Simulation summary

## B/P co-doped amorphous silica (3 B and 2 P per 14 Si, Si₂₈B₆P₄O₇₅ supercell), reaction P-O + CH3OH → P-OCH3 + H-O of one molecule with one P-O bond, at one 1.57 Å bond picked as typical, with the attacked P bonded to 4 O, and the leaving O to 1 P and 1 Si at an angle of 163° to the bond, before the molecule comes
r2SCAN+rVV10 results
remark: the glass is a bond-switching model
Bader charge of the attacked P: 3.77 e
Bader charge of the leaving O: -1.61 e

## phosphorus-doped oxide (PSG) with 1 P per 8 Si (Si₃₂P₄O₇₄ cell), reaction P=O + HCl → P(Cl)-OH of one molecule with one P=O bond, at one 1.45 Å bond picked as typical, with the attacked P bonded to O at 1.45, O at 1.55, O at 1.55 and O at 1.59 Å, and the double bond's O to 1 P, at the transition state
r2SCAN+rVV10 results
remark: the glass is a bond-switching model
Bader charge of the attacked P: 3.60 e
Bader charge of the double bond's O: -1.43 e
Bader charge of the molecule's Cl: -0.59 e
Bader charge of the transferred H: 0.67 e